First-principles data

HSE12 gives orthorhombic LiCaSb [Pnma, orthorhombic] an optical absorption threshold at 10 per micron of 2.473 eV, a reflectance (589 nm) of 33.58 %, a real refractive index (589 nm) of 3.755, an absorption index k at 589 nm of 0.068, a real refractive index (193 nm) of 1.232 and an absorption index k at 193 nm of 2.279.

DFT (LDA) predicts that a sheet of Zr3TiS8 [R-3m] (2 layers) has an E<sub>vac</sub> − E<sub>CBM</sub> of 5.96 eV.